Computed values

Formula	Space group	Case	Functional	Remark	Result
ScZrN2	P4/mmm	-0.5% uniaxial strain along [110]	DFT (r2SCAN)	without LO-TO splitting	ω_max(Γ) 514 1/cm
Al4NP3	R3m	-	r2SCAN+D3(BJ)-ATM	-	ΔH_f -0.69 eV/atom
BeNaAs	P4/nmm	-	DFT (r2SCAN)	doubtful	electron effective mass 0.37 m_e
Zr2TaCN2	Imm2	-	r2SCAN+rVV10	-	mean density of states in a window of roughly ±0.2 eV centred on E_F 0.300 states/eV per atom
Zr2CN	I41/amd	on the lattice of Ti2CN	hybrid DFT (HSE06)	-	mean density of states in a window of roughly ±0.2 eV centred on E_F 0.160 states/eV per atom
Ge5Sn3C6	Cm	-	hybrid DFT (HSE06)	-	mean density of states in a window of roughly ±0.4 eV centred on E_F 0.160 states/eV per atom
LiAgB2Te4	I-4	-	MACE-MPA-0 (machine-learned potential)	doubtful: it relaxed to a cell whose proportions differ from the given one's by over 8%	elastic stiffness constant C44 8.92 GPa; Poisson's ratio from the Hill-averaged bulk and shear moduli 0.439; polycrystalline longitudinal sound velocity 2.707 km s⁻¹; aggregate shear-wave velocity V_S 0.894 km s⁻¹; elastic-constant Debye temperature T_D 104.8 K
ordered PtAl0.75Ga0.25	Im-3m	-	DFT (r2SCAN)	-	mean density of states in a window of roughly ±0.4 eV centred on E_F 0.322 states/eV per atom; maximum zone-centre vibrational frequency of the computational cell 272.7 1/cm